| crystal | space group | case | method | result |
|---|---|---|---|---|
| Al<sub>2</sub>Te<sub>3</sub> | I4<sub>1</sub>md | - | BLYP | electron effective mass 0.40 m_e |
| Au<sub>6</sub>TaSb | P4/mmm | constrained to the TaPd<sub>6</sub>Sb lattice | WC | density of states within about 0.2 eV of the Fermi level 0.611 states/eV per atom |